First-principles data

Formula	Symmetry	System	Functional	Calculated minimum direct band gap [eV]
Al2PAs	R3m	(11-20) surface, 11.8 Å film	PBEsol	1.414
(100)-oriented Sn2PbBaO6 surface	I-42m, tetragonal	8.8 Å thick layer	PBE	1.261